According to DFT-r2SCAN, Cu3 Ir1 Zn1 in P2₁/m has a Bader volume averaged over Ir sites of 18.0 Å³, a Bader volume averaged over Cu sites of 11.1 Å³ and a Bader volume averaged over Zn sites of 11.4 Å³.

According to DFT-r2SCAN, Ir3 Pd1 Y4 in P4/mmm has a Bader volume averaged over Y sites of 14.1 Å³, a Bader volume averaged over Ir sites of 27.3 Å³ and a Bader volume averaged over Pd sites of 23.8 Å³.

At the DFT-r2SCAN level, Bi2 Ca8 Rh1 in C2/m shows a Bader volume averaged over Ca sites of 20.2 Å³, a Bader volume averaged over Rh sites of 70.7 Å³ and a Bader volume averaged over Bi sites of 61.4 Å³.

According to DFT-r2SCAN, CaInGa in P-6m2 has a Bader volume averaged over Ca sites of 14.7 Å³, a Bader volume averaged over In sites of 31.0 Å³ and a Bader volume averaged over Ga sites of 26.2 Å³.

According to r²SCAN+U, Cr5 Ni1 O9 in P3̄ has a Bader volume averaged over Ni sites of 8.6 Å³, a Bader volume averaged over Cr sites of 7.5 Å³ and a Bader volume averaged over O sites of 11.0 Å³.

According to DFT-r2SCAN, Ba4 O12 Pa3 Sr1 in Im3̄m has a Bader volume averaged over Ba sites of 26.3 Å³, a Bader volume averaged over Sr sites of 15.2 Å³, a Bader volume averaged over Pa sites of 15.7 Å³ and a Bader volume averaged over O sites of 16.1 Å³.

At the DFT-r2SCAN level, K₃B₃O₄(OH)₄·2H₂O in Cmc2₁ shows a Bader volume averaged over K sites of 19.3 Å³, a Bader volume averaged over H sites of 1.7 Å³, a Bader volume averaged over B sites of 1.4 Å³ and a Bader volume averaged over O sites of 16.0 Å³.

At the DFT-r2SCAN level, C1 Mg1 Ru1 Y2 in P4/mmm shows a Bader volume averaged over Y sites of 17.2 Å³, a Bader volume averaged over Mg sites of 20.4 Å³, a Bader volume averaged over Ru sites of 31.3 Å³ and a Bader volume averaged over C sites of 13.2 Å³.